{"formula": "ordered GaSb₀.₂₅P₀.₇₅", "sg": "P-43m, cubic", "xc": "DFT (PBE)", "mixing energy relative to GaSb and GaP in the F-43m structure [meV atom⁻¹]": 55.46}
{"formula": "ordered GaSb₀.₅P₀.₅", "sg": "P-4m2, tetragonal", "xc": "DFT (PBE)", "mixing energy relative to GaSb and GaP in the F-43m structure [meV atom⁻¹]": 67.22}